Computed values

## In2AlGa3P6 (Cm)
r²SCAN results
hole mass (harmonic mean over directions): 0.261 m_e
energy of mixing from InGa2P3 and InAl2P3 in the C2/m structure: -1.820 meV/atom

## Ca2HgBr6 (C2/m), 2D form, thickness of 2 layers
rVV10 results
remark: doubtful
hole mass (harmonic mean over directions): 0.912 m_e

## Ca5MgTe4S2 (C2/m)
GGA-PBEsol results
hole mass (harmonic mean over directions): 0.332 m_e

## Cs2Fe2I5Br (Cm)
SCAN+rVV10 results
hole mass (harmonic mean over directions): 1.559 m_e
largest spin moment on one atom: 3.435 μB

## Sn2PtS6 (C2/m), sheet, 1 layer
r²SCAN+D3(BJ) results
hole mass (harmonic mean over directions): 0.507 m_e

## NiO2 (P63mc)
rVV10 results
remark: doubtful: it relaxed to a cell whose proportions differ from the given one's by over 8%
hole mass (harmonic mean over directions): 3.826 m_e

## RbKC2O2 (Cmcm)
WC results
remark: doubtful
hole mass (harmonic mean over directions): 2.620 m_e

## TaGaOCl4 (C2), sheet, 2 layers
r²SCAN+rVV10 results
hole mass (harmonic mean over directions): 0.661 m_e